Calculations on TiTaCo2AlNi3 (Pmm2) with BEEF-vdW yield a D(E) averaged from about 0.4 eV below to about 0.4 eV above EF of 0.636 states/eV per atom. With r²SCAN, we obtain for TaWIr3Co3 (Amm2) a D(E) averaged from about 0.4 eV below to about 0.4 eV above EF of 0.523 states/eV per atom, a spin polarization near the Fermi level of -22.91 % and a largest local magnetic moment (spin contribution) of 1.306 μ_B. Calculations on substitutional lead on the tantalum site (site 3 of 3) in Ta5W3 (P4/mmm) (1 in 20) with PBEsol yield a D(E) averaged from about 0.4 eV below to about 0.4 eV above EF of 0.841 states/eV per atom. With r²SCAN, we obtain for a neutral vacant carbon site (next to 4 Nb and 2 Ti) in Ti3Nb3C2N4 (Pm) (24-atom cell) a D(E) averaged from about 0.4 eV below to about 0.4 eV above EF of 0.383 states/eV per atom. With HSE06, we obtain for Pt4Zn2CdAl (Amm2) (remark: doubtful) a D(E) averaged from about 0.4 eV below to about 0.4 eV above EF of 0.194 states/eV per atom. With LDA, we obtain for SnGeSe3 (P-31m) a D(E) averaged from about 0.4 eV below to about 0.4 eV above EF of 0.367 states/eV per atom. With HSE06, we obtain for neutral tin on the palladium site in PdAgCu4Sn2 (Pm) (32-atom cell) a D(E) averaged from about 0.4 eV below to about 0.4 eV above EF of 0.225 states/eV per atom. Calculations on CaMg2La (Fm-3m) with BEEF-vdW yield a D(E) averaged from about 0.4 eV below to about 0.4 eV above EF of 0.946 states/eV per atom.